{"formula": "tellurantimony (antimony telluride)", "case": "Pt at an interstitial site (Pt(i))", "xc": "HSE", "distance between Pt and its nearest neighbor Te in the 0 charge state [Å]": 2.55}